With r²SCAN, we obtain for ScNi₃B₂ (Imma, #74) a resistivity times mean free path along worst axis of 18.9 ×10⁻¹⁶ Ω m². With r²SCAN, we obtain for BaMg₅In₂ (Immm, #71) a resistivity times mean free path along worst axis of 22.6 ×10⁻¹⁶ Ω m². With r²SCAN, we obtain for Ti₂TaZn (P4/mmm, #123) a resistivity times mean free path along worst axis of 51.3 ×10⁻¹⁶ Ω m². Calculations on Ti₂GaB₂ (Cmmm, #65) with r²SCAN yield a resistivity times mean free path along worst axis of 25.7 ×10⁻¹⁶ Ω m². Calculations on CaBi2Sb (P4/mmm) with r2SCAN+rVV10 yield a resistivity times mean free path along worst axis of 12.5 ×10⁻¹⁶ Ω m². With r²SCAN, we obtain for Ca₂AuSn (Amm2, #38) a resistivity times mean free path along worst axis of 49.1 ×10⁻¹⁶ Ω m². Calculations on MnNiP2 (Pmn21) with r²SCAN yield a resistivity times mean free path along worst axis of 24.1 ×10⁻¹⁶ Ω m². With r²SCAN, we obtain for Cu₅Au (P4/mmm, #123) a resistivity times mean free path along worst axis of 8.44 ×10⁻¹⁶ Ω m². Calculations on Sr2MgIr4Ga3 (P-4m2) with r²SCAN yield a resistivity times mean free path along worst axis of 39.8 ×10⁻¹⁶ Ω m². With r²SCAN, we obtain for Sr₂IrPdGa₄ (Amm2, #38) a resistivity times mean free path along worst axis of 26.7 ×10⁻¹⁶ Ω m². With r²SCAN, we obtain for Au4InSn5 (Immm) a resistivity times mean free path along worst axis of 20.5 ×10⁻¹⁶ Ω m². With r²SCAN, we obtain for TmCuAs2 (P4/nmm) a resistivity times mean free path along worst axis of 267 ×10⁻¹⁶ Ω m².